Simulation summary

| Crystal | Space group | System | Theory | Enthalpy relative to the I4/mmm phase [meV/atom] |
|---|---|---|---|---|
| MoCo2Ti | P4/mmm | at 10 GPa | RPA@r²SCAN | 4.81 |